gaseous TeCl(NCO), name: chloro(isocyanato)tellurium by ωB97X-D3(BJ) -> zero-point energy correction 0.386 eV, lowest harmonic wavenumber ν̃_min 11 cm⁻¹, highest normal-mode frequency (harmonic) 2336 cm⁻¹